DFT results

- AlCu intermetallic in P-6m2, hexagonal, -1% uniaxial strain parallel to [1-100]: PET-MAD-S 1.6 (machine-learned potential) energy difference ΔE with respect to the unstrained lattice 0.597 meV/atom, σ (uniaxial, tension positive) -1.380 GPa
- Sb2Te3, sheet: DFT-PBEsol (remark: doubtful) reciprocal of the direction-averaged inverse hole effective mass 0.494 mₑ
- GaAl2B3N6 in P3m1, +1.5% shear strain between [11-20] and [1-100]: DFT-PBEsol static dielectric constant κ 10.2
- magnesium hafnium titanium oxide (Mg4HfTiO8) in C2/m, monoclinic: DFT-r2SCAN cell volume per atom 11.2 Å3/atom
- nickel cobalt germanide (NiCo2Ge) in Fm-3m, cubic: RPBE magnetic moment 0.68 μ_B/atom
- indium gallium selenide (InGa3Se4) in P3m1, trigonal: r²SCAN+rVV10+SOC cell volume per atom 25.7 Å3/atom
- ruthenium cobalt nickel silicide (RuCo3NiSi10) in Imm2, orthorhombic, biaxially strained by +2% in the (001) plane: DFT-PBEsol cell volume per atom 13.2 Å3/atom
- LaYO3 in P3m1, +1.5% uniaxial strain along [0001]: SCAN reciprocal of the direction-averaged inverse hole effective mass 1.191 mₑ, energy difference ΔE with respect to the unstrained lattice 0.958 meV/atom, σ (uniaxial, tension positive) 1.661 GPa
- Hg6 S1 Se5 in P3m1, trigonal: DFT (LDA) cell volume per atom 27.0 Å3/atom
- Sc2Si2O7 (scandium disilicate) in C2/m, monoclinic, in the unit cell of Lu2Si2O7: DFT-PBE average distance from each atom to its closest neighbor 1.753 Å, average Sc-site bond length (6 nearest neighbors) 2.205 Å
- Co2PtCu4 in R3m, -3.6% biaxial strain in the (0001) plane: DFT-PBEsol cell volume per atom 11.3 Å3/atom
- NaBaTiBiO6 in F-43m: DFT-PBE formation enthalpy -2.05 eV atom⁻¹
- tin zinc oxide (SnZnO2) in P4/nmm, tetragonal: MACE-MPA-0 (machine-learned potential) (remark: doubtful: it includes the strain energy of another functional's geometry) formation enthalpy -1.30 eV atom⁻¹
- Sn2GeS3 in P-3m1: AM05 formation enthalpy -0.44 eV atom⁻¹
- Bi1 Ge1 Sb1 Se4, two-dimensional crystal: optB88-vdW (remark: doubtful) VBM depth below vacuum 5.99 eV
- rock salt silicon carbide in Fm-3m, cubic, biaxially strained by +1% in the (001) plane: DFT-PBEsol ρ_calc 4.002 g/cm^3, average distance from each atom to its closest neighbor 2.002 Å, shortest C–neighbor distance in the first coordination shell 2.002 Å, first-shell C bond distance (max.) 2.039 Å, ε_⊥ (normal to the (001) plane) -0.839 % [measured: unstrained SiC (α (6H), P63mc): density = 3.2 g/cm³]